With GGA-PBEsol, we obtain for CsRb2Au3P2 [#166] a Debye temperature derived from elastic moduli of 128.0 K.
With GGA-PBEsol, we obtain for Cu2CdI4 [#111] a Debye temperature derived from elastic moduli of 144.3 K.
With GGA-PBEsol, we obtain for Ge5SSe3Te [R3m] (remark: doubtful: it relaxed to a cell whose proportions differ from the given one's by over 8%) a Debye temperature derived from elastic moduli of 276.5 K.
Calculations on W3VC4 [Amm2] with GGA-PBEsol yield a Debye temperature derived from elastic moduli of 644.6 K.
Calculations on Rb3TlCl4 [I4/mmm] with GGA-PBEsol yield a Debye temperature derived from elastic moduli of 154.5 K.
With GGA-PBEsol, we obtain for Mg3CdZn2S6 [#156] a Debye temperature derived from elastic moduli of 306.6 K.
Calculations on Ir4Ni [Immm] with HSE yield a Debye temperature derived from elastic moduli of 432.9 K.
Calculations on HfSiS4 [#141] with BEEF-vdW yield a Debye temperature derived from elastic moduli of 378.1 K.
With PET-OMat-S (machine-learned potential), we obtain for V3CrRu4 [#229] a Debye temperature derived from elastic moduli of 403.7 K.
Calculations on K2MgSnS4 [#121] with GGA-PBEsol yield a Debye temperature derived from elastic moduli of 259.5 K.
Calculations on CdHg2ZnS4 [Amm2] with Stillinger-Weber (force field) yield a Debye temperature derived from elastic moduli of 243.4 K.
With GAM, we obtain for ordered Mg0.25Cd0.75Se0.25Te0.75 [#160] a Debye temperature derived from elastic moduli of 169.2 K.
With DFT-LDA, we obtain for BaPbBO3Br [#143] a Debye temperature derived from elastic moduli of 170.7 K.
With PET-MAD-S 1.6 (machine-learned potential), we obtain for In3AlNSb3 [#38] a Debye temperature derived from elastic moduli of 210.1 K.
With GGA-PBEsol, we obtain for Hf2CN4 [#164] a Debye temperature derived from elastic moduli of 293.7 K.
With GGA-PBEsol, we obtain for Ti2AgCu [#99] a Debye temperature derived from elastic moduli of 393.5 K.